At the PBEsol level, a neutral Au monovacancy in auricupride (Cu3Au) (supercell of 32 atoms) shows a density of states within about 0.4 eV of the Fermi level of 0.292 states/eV per atom. At the PBE+D3(BJ) level, Ge on the Ga site in β-GaS (-2.25% biaxial strain in the (0001) plane, 1/16 doping) shows a lattice constant a of 3.506 Å, a lattice constant c of 15.61 Å, a mean distance from the doped site to its 4 nearest neighbours of 2.419 Å and a change in volume per atom of 0.041 %. At the optB88-vdW level, ordered GeSe1.5S0.5 [P1, triclinic] shows a mean electron mass of 0.34 electron masses. According to PET-MAD-S 1.6 (machine-learned potential), TiVGe2 [Imm2, orthorhombic] (remark: doubtful: it relaxed to a cell whose proportions differ from the given one's by over 8%) has a bulk modulus of 125 GPa.